Crystal & Symmetry & Functional & Remark & Energy of mixing ΔE$_{mix}$ (reference states: Ba$_{3}$SiO$_{5}$ and Ba$_{3}$SiS$_{5}$, both in space group P-43m) [meV per atom] \\
\hline
orthorhombic Ba$_{3}$SiS$_{3}$O$_{2}$ & #35 & PBEsol+D4 & doubtful: the cell and its end members may not have kept one structure & -22.14 \\